Computed values

orthorhombic BiSbO₃ (space group Pnnm, orthorhombic)
functional: r2SCAN+rVV10
volume per atom: 17.5 Å3/atom

Ni0.625Mg0.375MoO4 (space group P2/c), random alloy
functional: r2SCAN+U
volume per atom: 10.7 Å3/atom

trigonal Sr₃ZnTa₂O₉ (space group P3̄m1, trigonal)
functional: DFT (r2SCAN)
volume per atom: 12.9 Å3/atom

SrAg₀.₅Rh₁.₅Ge₂ (space group I4/mmm, tetragonal), randomly mixed alloy
functional: DFT (r2SCAN)
volume per atom: 19.6 Å3/atom

tetragonal CeSnOSe₂ (space group P4/nmm, tetragonal)
functional: r2SCAN+rVV10
volume per atom: 22.5 Å3/atom

Ni-lizardite (Ni₃Si₂O₅(OH)₄)
functional: r2SCAN+U+rVV10
volume per atom: 9.7 Å3/atom

Fe₀.₅Al₀.₅BO₃ (space group R3̄c, rhombohedral), randomly mixed alloy
functional: r2SCAN+U
volume per atom: 8.5 Å3/atom

rhombohedral Bi₆ZrO₁₂ (space group R3̄, rhombohedral)
functional: DFT (r2SCAN)
volume per atom: 15.3 Å3/atom